DFT results

amorphous Ga-Zn mixed oxide with a molar Ga-to-Zn ratio of 1:2, O atom (bonded to 4 Zn at 1.94 to 2.04 Å), defect-free, quenched sample 5
functional: LAK on r2SCAN geometries
remark: such values missed their lab check; a learned potential made the glass
¹⁷O quadrupolar coupling constant C_Q: 4.34 MHz

4-atom Sn cluster on TiN(111) terminated by a complete F layer at the positions of the next N layer, unreacted with the surface
functional: r2SCAN+rVV10
remark: this method missed its lab check; an idealized termination
E(heaped or upright) − E(flat-lying): 0.27 eV

Ge(111), with one H on each top Ge atom, after adsorbing 0.8 HF per nm², 1.25 nm² cell
functional: r2SCAN+rVV10
remark: a rebuilt layer, which a real surface needn't reach; from a provisional projection
mean ICOHP in the starting surface of the germanium–germanium back bonds that remain intact, surface Ge subsequently bonded to 1 added F: -5.29 eV
mean ICOHP of the intact Ge–Ge back bonds after modification, for surface Ge bonded to 1 added F: -5.26 eV

a free-standing (111) film of 6 cation layers cut from cubic (fluorite, Fm-3m) CeO2, 1×2 cell, bare, doped with 2 Y for Ce and 1 O vacancy per 102 Å² cell, dopants in the middle layers
functional: r2SCAN+rVV10
remark: not checked against measurements
average bond-vector change from doping in the 1-from-surface cation layer, both-face mean: 0.01 Å
average bond-vector change from doping in the 2-from-surface cation layer, both-face mean: 0.06 Å
average bond-vector change from doping in the 3-from-surface cation layer, both-face mean: 0.13 Å

Si on Ru's site in a stack of amorphous Al2O3 between Ru(0001) electrodes, in the electrode's outer plane at interface 1, at a site bonded to 1 O + 9 Ru, 10.5×10¹³ per cm²
functional: r2SCAN
remark: one site in one model; only its sign was checked against measurements
ΔΦ<sub>B</sub>,n (> 0 when the effective work function increases): -0.10 eV

Na_i point defect near the interface of a-Al<sub>2</sub>O<sub>3</sub> on a-InGaZnO<sub>4</sub>, 1.6 Å into the amorphous InGaZnO4 from interface 1, bonded to 4 O at charge +1, Fermi level at the VBM of amorphous InGaZnO4, against bcc Na
functional: HISS
remark: one site in one model; a hybrid's energy for a metal is a doubtful reference; not checked against measurements
E<sub>f</sub> (q = +1): -4.70 eV

the reaction Ti(Cp)* → Ti(cyclo[CCHCHCHCH])* + H* on Si/Ti-terminated Ti5Si3(0001)
functional: harmonic transition-state theory on r2SCAN+rVV10//rev-vdW-DF2
remark: the same calculation in rev-vdW-DF2 missed its lab check on barriers; run without spin, with rev-vdW-DF2's change with spin added
log10 of the forward rate constant in s⁻¹ at 200 °C: 5.1
log10 of the forward rate constant in s⁻¹ at 300 °C: 6.4
log10 of the forward rate constant in s⁻¹ at 400 °C: 7.3

alpha-cristobalite SiO<sub>2</sub> (101) surface carrying 4.9 × 10¹⁴ single silanols/cm², band of the bend of OH bonded to Si (mixed with the Si-O stretch of OH bonded to Si; motion of the slab's own bonds; one mode per cell) at the reacting site before the step O-SiMe3* + ZrCp(NMe2)3 → O-Zr(C5H5)(NMe2)2* + SiMe3(NMe2) (earlier: SiMe3(NMe2) binds at O-H and loses NMe2 as HNMe2), 1.6 nm² cell
functional: r2SCAN+rVV10
remark: such values missed their lab check in r2SCAN+rVV10
harmonic wavenumber: 980 cm-1

gas-phase protonolysis TS for SiClI(CH<sub>3</sub>)<sub>2</sub> + HI → SiClI<sub>2</sub>CH<sub>3</sub> + CH<sub>4</sub>, singlet path
functional: ωB97X-D3(BJ)
magnitude of ν<sub>imag</sub>: 354 cm-1
d(Si–H) of the additional bond between the reactants: 1.81 Å
Mayer bond order (MBO) of the additional Si–H bond linking the reactants: 0.20
Hirshfeld charge of the first reactant fragment: 0.29 e

MgO (Fm-3m), B on Mg's site next to a vacancy of O, charge +2, Cs symmetry, local vibrational mode: the 3rd highest of 4, mostly of atoms other than the defect's B
functional: HSE06 at r2SCAN's lattice
remark: its lab check passed, but had no case like this
harmonic wavenumber: 874 cm-1

cubic SrTiO<sub>3</sub> (Pm-3m) with a 4.17% H fraction on the O sublattice (2.1×10²¹ cm⁻³), periodic array of neutral dopants, at the undoped r2SCAN lattice, no spin-orbit coupling
functional: r2SCAN
remark: not checked against measurements
dopant scattering strength for electrons 0.09 eV from the band edge at scattering vector 0.80 Å⁻¹, as rms matrix element times cell volume: 5 eV Å³

bare InAs(110), surface As atom (bonded to H and 3 In; 0.3 Å below the adsorbate-free surface's top heavy atom) beside the adsorbed product of the step N2H4 → NHNH2* + H* (N2H4 dissociates at a bond to H), coverage 0.64 per nm²
functional: r2SCAN ΔSCF on r2SCAN+rVV10 geometries
remark: its lab check passed, but had no case like this; its calibration, in a metal, may not carry over; the product may have lower forms
As 3d5/2 binding energy (referenced to the vacuum level of the adsorbate-free surface, calibrated to one measured line): 46.00 eV